Simulation summary

1. PtSSe (C2/m, #12), -1.5% uniaxial strain along [001], other dimensions held: PBE+D3(BJ) (remark: doubtful) density of states within about 0.2 eV of the Fermi level 0.137 states/eV per atom
2. tungsten: GGA-PBEsol density of states within about 0.2 eV of the Fermi level 0.442 states/eV per atom, mean Fermi velocity 8.375 10⁵ m/s, shear modulus (Hill average) 156.4 GPa, Young's modulus (Hill average) 406.4 GPa, elastic constant C11 566.5 GPa, elastic constant C12 221.9 GPa; vs experimental value: shear modulus 160 GPa (bcc, polycrystal), Young's modulus 406 GPa, C11 522.39 GPa (cubic, single crystal, 297 K), C12 203 GPa (cubic, single crystal, 298 K)
3. HfZrTiN3 (Imm2, #44), +0.75% biaxial strain in the (001) plane: rev-vdW-DF2 density of states within about 0.2 eV of the Fermi level 0.393 states/eV per atom, energy relative to the unstrained cell 2.019 meV/atom, mean in-plane stress, positive in tension 3.819 GPa
4. Heusler LuCu2In (Fm-3m, #225): GGA-PBEsol density of states within about 0.2 eV of the Fermi level 0.327 states/eV per atom, mean Fermi velocity 7.238 10⁵ m/s
5. calcium iridate (Cmcm, #63), at 12 GPa: GGA-PBEsol (remark: doubtful) density of states within about 0.2 eV of the Fermi level 0.599 states/eV per atom, largest spin moment on one atom 0.177 μB
6. CoTiSn (P63/mmc): GGA-PBEsol density of states within about 0.2 eV of the Fermi level 0.879 states/eV per atom
7. Cs2CoS2 (Ibam, #72): GGA-PBEsol density of states within about 0.2 eV of the Fermi level 0.714 states/eV per atom, spin polarisation near the Fermi level -93.56 %
8. ZrHf2Nb2N5 (Imm2, #44), on the lattice of ZrRu2Nb2N5: GGA-PBE density of states within about 0.2 eV of the Fermi level 0.390 states/eV per atom
9. Ti2AgAl (P4/mmm, #123): GGA-PBE density of states within about 0.2 eV of the Fermi level 1.115 states/eV per atom, mean Fermi velocity 2.696 10⁵ m/s, Drude plasma energy (mean over directions) 4.134 eV, Drude plasma energy (in the basal plane) 4.595 eV, Drude plasma energy (along c) 3.008 eV, resistivity times mean free path, ρλ (mean over directions) 8.972 10⁻¹⁶ Ω m²
10. WMoN2 (Imm2, #44), +3.6% biaxial strain in the (001) plane, other dimensions held: GGA-PBE density of states within about 0.2 eV of the Fermi level 0.606 states/eV per atom, mean Fermi velocity 5.176 10⁵ m/s, energy relative to the unstrained cell 65.87 meV/atom, mean in-plane stress, positive in tension 26.84 GPa
11. Ga2STe2, isolated sheet: GGA-PBE density of states within about 0.2 eV of the Fermi level 0.383 states/eV per atom
12. TaRuCo2 (P4/mmm, #123), +4.5% shear strain between [001] and [110]: LDA density of states within about 0.2 eV of the Fermi level 0.980 states/eV per atom, mean Fermi velocity 3.400 10⁵ m/s, energy relative to the unstrained cell 15.48 meV/atom, shear stress 8.957 GPa